Calculations on a surface C atom (bonded to 3 H, and to C of the adsorbate; 1.8 Å below the adsorbate-free surface's top heavy atom) beside reacted acetone (turned into C4H9O (with CH3 from the slab, on Si)) on α-cristobalite SiO2(101) with 2.4 OSiMe3 and 2.4 OH per nm² (coverage 0.61 per nm²) with r2SCAN+rVV10 (remark: one of several forms of this termination; other products may be lower) yield a r(C-H) of 1.09 Å and a C–C bond distance to the adsorbed species of 1.52 Å.
With r2SCAN+rVV10, we obtain for a C atom (bonded to H, 2 C and Ru; one of 7 alike) of intact adsorbed Ru(EtCp)2 on clean m-HfO2(-111) (adsorbed at a surface density of 0.76 × 10¹⁴ per cm²) a r(C-H) of 1.08 Å, a C–C bond length of 1.43 Å, a r(C-Ru) of 2.18 Å and a Δz above the uppermost heavy atom of the adsorbate-free surface of 5.6 Å.
Calculations on a C atom (bonded to 2 H and 2 C; one of 2 alike) of intact adsorbed BuSH on Mo(110) (clean surface) (adsorbed at a surface density of 0.89 × 10¹⁴ per cm²) with r2SCAN+rVV10 (remark: at best metastable, as a reacted form is lower) yield a r(C-H) of 1.10 Å, a C–C bond length of 1.52 Å and a Δz above the uppermost heavy atom of the adsorbate-free surface of 4.1 Å.
Calculations on a C atom (bonded to 3 H and O) of intact adsorbed MeOH on non-crystalline Al2O3 carrying 7.2 fluorine atoms per nm² of surface (adsorbed at a surface density of 0.90 × 10¹⁴ per cm²) with r2SCAN+rVV10 (remark: one small patch, and a learned potential made the glass; the surface is metastable, as it has a lower form) yield a r(C-H) of 1.09 Å, a r(C-O) of 1.46 Å and a Δz above the uppermost heavy atom of the adsorbate-free surface of 0.8 Å.
With r2SCAN+rVV10, we obtain for a C atom (bonded to H, 2 C and Ru, and to Ru of the surface; one of 2 alike) of intact adsorbed (benzene)(1,3-cyclohexadiene)ruthenium on Ru(0001) (clean surface) (adsorbed at a surface density of 0.99 × 10¹⁴ per cm²) (remark: partly dissociated, with a bond stretched by over 18%; at best metastable, as a reacted form is lower) a r(C-H) of 1.09 Å, a minimum bond distance r_min(C–C) of 1.45 Å, a largest bonded C–C distance of 1.46 Å, a r(C-Ru) of 2.53 Å, a bond length between adsorbate C and surface Ru of 2.34 Å and a Δz above the uppermost heavy atom of the adsorbate-free surface of 2.4 Å.
Calculations on a C atom (bonded to 3 H and C) of intact adsorbed Si(nPr)Cl3 on clean (100) surface of TiN (adsorbed at a surface density of 0.86 × 10¹⁴ per cm²) with r2SCAN+rVV10 (remark: at best metastable, as a reacted form is lower; a bond of the surface opens) yield a r(C-H) of 1.09 Å, a C–C bond length of 1.52 Å and a Δz above the uppermost heavy atom of the adsorbate-free surface of 3.8 Å.